Calculated properties

[PBEsol] Sn at the Mo(110)/β-Si3N4(0001) coincidence interface, one solute atom per 1.05 nm², matched at 15:2 surface cells, rotated by 19.5°, Si3N4 strained by 3.6% and 1.5% (remark: the same calculation in r2SCAN missed its lab check; an idealized interface, with no sites tried inside the Si3N4; the fracture surfaces are metastable): Rice-Wang change in work of separation per solute atom, solute on the Mo fracture surface (negative if embrittling) = -1.37 eV
[BEEF-vdW on rescaled rev-vdW-DF2 geometries] Mg substituting for one Cu atom at a depth of 1.0 Å in Al-terminated θ-CuAl2(001) (remark: the same calculation in rev-vdW-DF2 missed its lab check on pure metals): E_f(Mg_Cu) with respect to solid Mg and Cu = 1.02 eV, segregation energy E_seg with respect to the same type of site at a depth of 3.5 Å (negative if this site is favoured) = -0.59 eV
[ωB97M-V//ωB97X-D3(BJ)] gaseous AlCl2(dmp), name: dichloro(3-dimethylaminopropyl)aluminium: cation energy change on optimisation from the neutral molecule's geometry = -1.07 eV
[HSE06 ΔSCF on r2SCAN+rVV10 geometries] clean a-InGaZnO4 slab, surface In atom (bonded to 4 O; 0.7 Å below the adsorbate-free surface's top heavy atom) beside reacted GaEt3 (split into C4H10Ga (on O) and C2H5 (on Ga)), coverage 0.86 per nm² (remark: its lab check passed, but had no case like this; one small patch, and a learned potential made the glass; its calibration, in a metal, may not carry over; other products may be lower): In 3d5/2 binding energy (referenced to the vacuum level of the adsorbate-free surface, calibrated to one measured line) = 450.78 eV
[ωB97X-D3(BJ)] gaseous Hf(NHSiH2NHSiH2CH3)(CH3O)(MeCp)2: electric dipole magnitude = 2.88 D
[r2SCAN on r2SCAN+rVV10 geometries] bare TiN(100) surface, C atom (bonded to H, C and N; 3.0 Å above the adsorbate-free surface's top heavy atom) of intact adsorbed imidazole, coverage 0.86 per nm²: C Bader charge (ground state) = 0.56 e
[LDA] Gd,Ce-codoped polar orthorhombic (Pca2_1) HfO2 with Gd on 6.25% and Ce on 3.12% of the cation sites and compensating vacancies on 1.56% of the O sites, stress-free, one quasi-random Hf29Gd2CeO63 cell, single domain, axis 1 the long one and 3 along the polarization as counted from fluorite (remark: not checked against measurements): stiffness tensor element c44 = 87 GPa, stiffness tensor element c55 = 87 GPa, stiffness tensor element c66 = 120 GPa
[transition-state theory on rev-vdW-DF2//r2SCAN+rVV10] a-SiO2 (4.1 OH/nm²), reaction O-[C3H9Si]* + Hf(NEtMe)4 → O-Hf(NEtMe)3* + [C3H9Si]NEtMe (Hf(NEtMe)4 = tetrakis(ethylmethylamido)hafnium) at a full inhibitor layer of (dimethylamino)trimethylsilane (bound by SiMe3(NMe2) + H* → SiC3H9* + C2H7N; 2.8 per nm²), 1.45 nm² cell, gas at 10 Pa (remark: not checked against measurements; a higher saddle may lie on the way; from a constrained structure, not a true saddle; one patch of a glass that a learned potential made; the slab has a lower form; with estimated vibrations): lg(k/s⁻¹) for the reaction starting from the adsorbed state, 250 °C = -18.0
[transition-state theory on PBE0-D3(BJ)] gas-phase reaction In(iPr)3 → InH(iPr)2 + propene (remark: not checked against measurements): log10 of the first-order rate coefficient at the high-pressure limit, in s⁻¹, at 200 °C = -3.1, log10 of the first-order rate coefficient at the high-pressure limit, in s⁻¹, at 300 °C = -0.4, log10 of the first-order rate coefficient at the high-pressure limit, in s⁻¹, at 400 °C = 1.5
[vdW-DF2] AlHMe2 adsorbed on Ru(0001), with a quarter layer of O in hcp hollows (2×2), coverage 0.99 per nm², intact (remark: not checked against measurements; partly dissociated, with a bond stretched by over 18%; counts from the monomer, though the vapour can be largely dimers; at best metastable, as a reacted form is lower in r2SCAN+rVV10): energy of adsorption, negative when adsorption is favorable = -2.01 eV
[r2SCAN] 3C-SiC (space group F-43m, no. 216), Ni(C) (remark: this charge state isn't settled): nearest-neighbor Ni-Si distance (charge state +2) = 2.12 Å, off-center distance of the Ni dopant, charge state +2 = 1.38 Å, nearest-neighbor Ni-C distance (charge state +1) = 2.08 Å, off-center distance of the Ni dopant, charge state +1 = 1.53 Å, nearest-neighbor Ni-Si distance (charge state 0) = 2.05 Å, off-center distance of the Ni dopant, charge state 0 = 0.30 Å
[LAK on r2SCAN geometries] amorphous 4:1:1 indium-gallium-zinc oxide, O atom (bonded to 2 In and 1 Ga; 3.70 Å from the defect) at interstitial H (charge +1; as a hydroxyl; nearest metals In at 2.5 Å, In at 2.6 Å, In at 2.8 Å, Ga at 3.1 Å and In at 3.1 Å) (remark: such values missed their lab check; a learned potential made the glass): NQCC C_Q for ¹⁷O = 4.84 MHz
[r2SCAN-D4//ωB97X-D3(BJ)] the gas-phase dissociative electron attachment e⁻ + Ge(NMe2) → Ge + NMe2⁻ (remark: not checked against measurements; an atom's spin-orbit lowering may be too small): reaction threshold energy from thermochemistry at 0 K = 2.73 eV
[HSE06 on r2SCAN+rVV10 geometries] polar orthorhombic (Pca21) HfO2 with Ca on 3.12% of the cation sites and compensating vacancies on 1.56% of the O sites, (001) film at -2% biaxial strain, one quasi-random Hf31CaO63 cell (remark: not checked against measurements): calculated energy gap (counting any defect levels) = 5.24 eV
[transition-state theory with Eckart tunneling on ωB97M-V//ωB97X-D3(BJ)] gas-phase reaction Ru(C2H5)Cp(CO)2 + Si(OH)(NH2)3 → Ru(OSi(NH2)3)(C2H5)(CO)2 + CpH, second reactant: a molecular model of a silanol on nitride; surface modeled: silicon nitride (remark: not checked against measurements; another of the model's groups binds in the highest saddle, which may lie too low; part of the path wasn't followed, so the barrier may be higher): log₁₀ of the rate coefficient in cm³ molecule⁻¹ s⁻¹ at 100 °C in the high-pressure limit = -29.1, log₁₀ of the rate coefficient in cm³ molecule⁻¹ s⁻¹ at 200 °C in the high-pressure limit = -26.6, log₁₀ of the rate coefficient in cm³ molecule⁻¹ s⁻¹ at 300 °C in the high-pressure limit = -25.0, log₁₀ of the rate coefficient in cm³ molecule⁻¹ s⁻¹ at 400 °C in the high-pressure limit = -23.8
[HSE06-D3(BJ)//r2SCAN+rVV10] (010) facet of YF3, reaction Y* + F* + Al(CH3)3(g) → Y(CH3)* + AlF(CH3)2(g) at a top Y atom (originally bonded to 8 F), 1.66 nm² cell (remark: not checked against measurements): ΔE of ligand uptake = 0.77 eV